Computed values

amorphous phase of In-Ga-Zn-O with 3:1:2 cation stoichiometry, O atom (bonded to 1 Ga and 2 Zn; 3.90 Å from the defect) at interstitial H (charge -1; as a hydroxyl; nearest metals Zn at 2.2 Å, In at 2.4 Å, In at 2.6 Å, In at 2.7 Å and Ga at 3.0 Å) / LAK on r2SCAN geometries (remark: such values missed their lab check; a learned potential made the glass; metals trap two of the electrons, and in HSE06 such forms are almost never as stable as charge +1) / ¹⁷O quadrupolar coupling constant C_Q 3.73 MHz
amorphous ternary oxide containing gallium and zinc in a mole ratio of 5 to 1, O atom (bonded to 3 Ga; 3.58 Å from the defect) at interstitial H (charge +1; as a hydroxyl; nearest metals Ga at 2.3 Å, Ga at 2.4 Å, Ga at 2.5 Å, Ga at 2.5 Å and Ga at 3.1 Å) / HSE06 on r2SCAN geometries (remark: such values missed their lab check; a learned potential made the glass) / ¹⁷O quadrupolar coupling constant C_Q 5.32 MHz
amorphous InGaZnO4 with a low mass density of 5.24 g cm⁻³, O atom (bonded to 2 In, 1 Ga and 1 Zn; 3.50 Å from the defect) at interstitial H (charge -1; as a hydroxyl; nearest metals Zn at 2.6 Å, In at 2.7 Å, In at 2.7 Å, Ga at 3.0 Å and Ga at 3.3 Å) / HSE06 on r2SCAN geometries (remark: such values missed their lab check; a learned potential made the glass; metals trap two of the electrons, and in HSE06 such forms are almost never as stable as charge +1; includes a lasting rearrangement of the glass) / ¹⁷O quadrupolar coupling constant C_Q 3.29 MHz
amorphous phase of In-Ga-Zn-O with 10:1:1 cation stoichiometry, O atom (bonded to 4 In; 2.64 Å from the defect) at interstitial H (charge -1; as a hydroxyl; nearest metals In at 2.5 Å, In at 2.6 Å, In at 2.8 Å, In at 2.8 Å and Zn at 3.4 Å) / LAK on r2SCAN geometries (remark: such values missed their lab check; a learned potential made the glass; it may ionize in a larger cell; metals trap two of the electrons, and in HSE06 such forms are almost never as stable as charge +1) / ¹⁷O quadrupolar coupling constant C_Q 1.25 MHz
amorphous phase of In-Ga-Zn-O with 2:3:1 cation stoichiometry, O atom (bonded to 3 Ga; 3.73 Å from the defect) at an O vacancy holding one H (charge +1; as H on metal; the missing O was bonded to 1 In and 2 Ga; nearest metals Ga at 2.0 Å, In at 2.0 Å, Ga at 2.4 Å, Ga at 3.5 Å and Zn at 3.5 Å) / LAK on r2SCAN geometries (remark: such values missed their lab check; a learned potential made the glass) / ¹⁷O quadrupolar coupling constant C_Q 4.50 MHz
amorphous In-Zn oxide (In:Zn = 5:1), O atom (bonded to 4 In; 2.64 Å from the defect) at interstitial H (charge -1; as H on metal; nearest metals In at 1.9 Å, In at 2.0 Å, In at 2.7 Å, In at 2.9 Å and In at 3.4 Å) / HSE06 on r2SCAN geometries (remark: such values missed their lab check; a learned potential made the glass; usually not the lowest form at this charge; includes a lasting rearrangement of the glass) / ¹⁷O quadrupolar coupling constant C_Q -3.09 MHz
amorphous phase of In-Ga-Zn-O with 4:2:3 cation stoichiometry, O atom (bonded to 2 In, 1 Ga and 1 Zn; 3.77 Å from the defect) at interstitial H (charge +1; as a hydroxyl; nearest metals Zn at 2.4 Å, Zn at 2.5 Å, Ga at 2.6 Å, In at 2.7 Å and In at 2.8 Å) / LAK on r2SCAN geometries (remark: such values missed their lab check; a learned potential made the glass) / ¹⁷O quadrupolar coupling constant C_Q -3.01 MHz
amorphous ternary oxide containing indium and gallium in a mole ratio of 1 to 1, O atom (bonded to 3 In and 1 Ga; 3.26 Å from the defect) at an O vacancy holding one H (charge -1; as H on metal; the missing O was bonded to 1 In and 2 Ga; nearest metals Ga at 1.9 Å, Ga at 2.1 Å, In at 2.2 Å, In at 3.5 Å and Ga at 3.7 Å) / r2SCAN meta-GGA (remark: such values missed their lab check; a learned potential made the glass; metals trap two of the electrons, and in HSE06 such forms are almost never as stable as charge +1) / ¹⁷O quadrupolar coupling constant C_Q -1.80 MHz / asymmetry parameter η of the electric field gradient tensor 0.85
amorphous Ga-Zn oxide (Ga:Zn = 1:2), O atom (bonded to 2 Ga and 1 Zn at 1.86 to 1.93 Å), defect-free, quenched sample 1 / LAK on r2SCAN geometries (remark: such values missed their lab check; a learned potential made the glass) / ¹⁷O quadrupolar coupling constant C_Q 5.42 MHz
amorphous ternary oxide containing indium and zinc in a mole ratio of 1 to 2, O atom (bonded to 3 In and 1 Zn; 3.33 Å from the defect) at an O vacancy (charge +2; the missing O was bonded to 4 In; nearest metals In at 2.4 Å, In at 2.4 Å, In at 2.5 Å, In at 2.7 Å and Zn at 3.0 Å) / r2SCAN meta-GGA (remark: such values missed their lab check; a learned potential made the glass; the structure isn't a minimum in HSE06) / ¹⁷O quadrupolar coupling constant C_Q 2.24 MHz / asymmetry parameter η of the electric field gradient tensor 0.29
amorphous In-Ga-Zn oxide (In:Ga:Zn = 1:3:2), O atom (bonded to 1 In, 1 Ga and 3 Zn; 3.44 Å from the defect) at interstitial H (charge +1; as a hydroxyl; nearest metals Ga at 2.4 Å, Zn at 2.6 Å, In at 2.6 Å, Ga at 2.7 Å and Zn at 2.9 Å) / LAK on r2SCAN geometries (remark: such values missed their lab check; a learned potential made the glass) / ¹⁷O quadrupolar coupling constant C_Q 1.76 MHz
amorphous phase of In-Ga-Zn-O with 2:2:1 cation stoichiometry, O atom (bonded to 3 In at 2.02 to 2.15 Å), melt-quench model no. 8, without defects / r2SCAN meta-GGA (remark: such values missed their lab check; a learned potential made the glass) / ¹⁷O quadrupolar coupling constant C_Q 7.11 MHz / asymmetry parameter η of the electric field gradient tensor 0.32
amorphous In-Zn oxide (In:Zn = 2:1), O atom (bonded to 2 In and 1 Zn; 3.68 Å from the defect) at interstitial H (charge +1; as a hydroxyl; nearest metals Zn at 2.4 Å, Zn at 2.5 Å, In at 2.6 Å, In at 2.7 Å and In at 2.9 Å) / HSE06 on r2SCAN geometries (remark: such values missed their lab check; a learned potential made the glass) / ¹⁷O quadrupolar coupling constant C_Q 5.03 MHz
amorphous phase of In-Ga-Zn-O with 2:1:1 cation stoichiometry, O atom (bonded to 3 In at 2.07 to 2.19 Å), melt-quench model no. 4, without defects / HSE06 on r2SCAN geometries (remark: such values missed their lab check; a learned potential made the glass) / ¹⁷O quadrupolar coupling constant C_Q 4.39 MHz
amorphous In-Zn oxide (In:Zn = 1:1), O atom (bonded to 2 In and 2 Zn; 2.92 Å from the defect) at an O vacancy (charge +2; the missing O was bonded to 3 In and 1 Zn; nearest metals Zn at 2.1 Å, In at 2.4 Å, In at 2.6 Å, In at 2.7 Å and Zn at 2.8 Å) / r2SCAN meta-GGA (remark: such values missed their lab check; a learned potential made the glass) / ¹⁷O quadrupolar coupling constant C_Q -1.67 MHz / asymmetry parameter η of the electric field gradient tensor 0.85
amorphous In-Ga-Zn oxide (In:Ga:Zn = 1:2:1), O atom (bonded to 3 Ga at 1.88 to 1.98 Å), defect-free, quenched sample 1 / r2SCAN meta-GGA (remark: such values missed their lab check; a learned potential made the glass) / ¹⁷O quadrupolar coupling constant C_Q 5.00 MHz / asymmetry parameter η of the electric field gradient tensor 0.79
amorphous phase of In-Ga-Zn-O with 2:1:2 cation stoichiometry, O atom (neighbours In at 2.08 Å (which has 4 O), In at 2.10 Å (6 O), In at 2.12 Å (6 O); 3.67 Å from the defect) at interstitial H (charge -1; as H on metal; nearest metals In at 1.8 Å, Zn at 1.8 Å, In at 3.0 Å, Zn at 3.1 Å and Zn at 3.2 Å) / r2SCAN meta-GGA (remark: such values missed their lab check; a learned potential made the glass; usually not the lowest form at this charge) / ¹⁷O quadrupolar coupling constant C_Q 4.65 MHz / asymmetry parameter η of the electric field gradient tensor 0.46
amorphous phase of In-Ga-Zn-O with 1:3:6 cation stoichiometry, O atom (bonded to 1 In, 1 Ga and 2 Zn; 2.84 Å from the defect) at an O vacancy holding one H (charge -1; as H on metal; the missing O was bonded to 1 In, 1 Ga and 2 Zn; nearest metals Ga at 1.9 Å, Zn at 2.0 Å, Zn at 2.3 Å, In at 2.9 Å and Zn at 3.5 Å) / r2SCAN meta-GGA (remark: such values missed their lab check; a learned potential made the glass; it may ionize in a larger cell; metals trap two of the electrons, and in HSE06 such forms are almost never as stable as charge +1) / ¹⁷O quadrupolar coupling constant C_Q -1.83 MHz / asymmetry parameter η of the electric field gradient tensor 0.69
amorphous ternary oxide containing gallium and zinc in a mole ratio of 2 to 1, O atom (bonded to 3 Ga at 1.84 to 1.95 Å), melt-quench model no. 1, without defects / r2SCAN with semicore states (remark: such values missed their lab check; a learned potential made the glass) / ¹⁷O quadrupolar coupling constant C_Q 4.94 MHz
amorphous ternary oxide containing gallium and zinc in a mole ratio of 1 to 1, O atom (bonded to 2 Ga and 1 Zn; 2.79 Å from the defect) at an O vacancy holding one H (charge -1; as H on metal; the missing O was bonded to 2 Ga and 2 Zn; nearest metals Ga at 1.3 Å, Zn at 1.8 Å, Zn at 2.1 Å, Zn at 3.2 Å and Zn at 3.4 Å) / LAK on r2SCAN geometries (remark: such values missed their lab check; a learned potential made the glass; metals trap two of the electrons, and in HSE06 such forms are almost never as stable as charge +1; the sign means little, as η is near 1) / ¹⁷O quadrupolar coupling constant C_Q 4.46 MHz
a-Ga2O3, O atom (bonded to 3 Ga; to 2 Ga without the defect; 3.02 Å from the defect) at an O vacancy holding one H (charge -1; as H on metal; the missing O was bonded to 3 Ga; nearest metals Ga at 1.7 Å, Ga at 1.9 Å, Ga at 2.3 Å, Ga at 3.4 Å and Ga at 3.6 Å) / HSE06 on r2SCAN geometries (remark: such values missed their lab check; a learned potential made the glass; metals trap two of the electrons, and in HSE06 such forms are almost never as stable as charge +1; the sign means little, as η is near 1) / ¹⁷O quadrupolar coupling constant C_Q -5.43 MHz
amorphous ternary oxide containing indium and gallium in a mole ratio of 3 to 1, O atom (bonded to 3 In at 2.02 to 2.08 Å), melt-quench model no. 1, without defects / LAK on r2SCAN geometries (remark: such values missed their lab check; a learned potential made the glass) / ¹⁷O quadrupolar coupling constant C_Q 4.89 MHz
amorphous phase of In-Ga-Zn-O with 1:1:2 cation stoichiometry, O atom (of a hydroxyl; neighbours Zn at 1.95 Å (which has 4 O), Zn at 2.13 Å (4 O), In at 2.22 Å (6 O); H at 0.996 Å; 1.0 Å from the defect) at interstitial H (charge -1; as a hydroxyl; nearest metals Zn at 2.3 Å, Zn at 2.4 Å, In at 2.5 Å, Ga at 2.6 Å and Ga at 2.8 Å) / LAK on r2SCAN geometries (remark: such values missed their lab check; a learned potential made the glass; it may ionize in a larger cell; metals trap two of the electrons, and in HSE06 such forms are almost never as stable as charge +1) / ¹⁷O quadrupolar coupling constant C_Q -4.84 MHz / asymmetry parameter η of the electric field gradient tensor 0.45
amorphous phase of In-Ga-Zn-O with 5:1:6 cation stoichiometry, O atom (neighbours Ga at 1.89 Å (which has 4 O), Zn at 1.90 Å (4 O), In at 2.17 Å (4 O), In at 2.36 Å (6 O); 2.44 Å from the defect) at interstitial H (charge -1; as H on metal; nearest metals Zn at 1.9 Å, In at 2.0 Å, In at 2.2 Å, Zn at 3.2 Å and Ga at 3.3 Å) / LAK on r2SCAN geometries (remark: such values missed their lab check; a learned potential made the glass; usually not the lowest form at this charge) / ¹⁷O quadrupolar coupling constant C_Q 2.93 MHz / asymmetry parameter η of the electric field gradient tensor 0.23
amorphous ternary oxide containing indium and gallium in a mole ratio of 1 to 2, O atom (bonded to 1 In and 3 Ga at 1.88 to 2.34 Å), melt-quench model no. 1, without defects / HSE06 on r2SCAN geometries (remark: such values missed their lab check; a learned potential made the glass) / ¹⁷O quadrupolar coupling constant C_Q -3.05 MHz
amorphous In-Zn oxide (In:Zn = 1:3), O atom (bonded to 1 In and 3 Zn; 3.67 Å from the defect) at interstitial H (charge -1; as a hydroxyl; nearest metals In at 2.4 Å, Zn at 2.5 Å, Zn at 2.6 Å, Zn at 2.8 Å and Zn at 2.9 Å) / LAK on r2SCAN geometries (remark: such values missed their lab check; a learned potential made the glass; it may ionize in a larger cell; metals trap two of the electrons, and in HSE06 such forms are almost never as stable as charge +1; includes a lasting rearrangement of the glass) / ¹⁷O quadrupolar coupling constant C_Q 2.61 MHz